Simulation summary

Formula	Case	Theory	Remark	Result
amorphous HfO2 with 6.7 OH per nm²	tetrakis(dimethylamido)hafnium adsorbed on a full inhibitor layer of 1-octanethiol (bound by OctSH + OH* → C8H17S* + H2O; 4.2 per nm²), 1.19 nm² cell	r²SCAN+rVV10	one patch of a glass that a learned potential made	minimum interatomic distance between Hf of the adsorbed molecule and H of the inhibitor layer 3.16 Å; precursor Hf height above the top non-hydrogen atom of the undisturbed layer 2.3 Å; total Bader charge of the adsorbed molecule 0.01 e
clean Cu(111)	(cyclopentadienyl)tris(dimethylamido)hafnium adsorbed on a full inhibitor layer of (dimethylamino)dimethyl(octyl)silane (bound by SiMe2(nOct)(NMe2) → SiC12H28N* + ½ H2; 1.3 per nm²), 1.48 nm² periodic slab model	r²SCAN+rVV10	-	minimum interatomic distance between Hf of the adsorbed molecule and H of the inhibitor layer 3.36 Å; precursor Hf height above the top non-hydrogen atom of the undisturbed layer 1.8 Å; total Bader charge of the adsorbed molecule 0.01 e
clean W(110)	(cyclopentadienyl)tris(dimethylamido)hafnium adsorbed on a full inhibitor layer of hexanethiol (bound by HexSH → C6H13S* + ½ H2; 6.1 per nm²), 1.48 nm² periodic slab model	r²SCAN+rVV10	-	minimum interatomic distance between Hf of the adsorbed molecule and H of the inhibitor layer 3.31 Å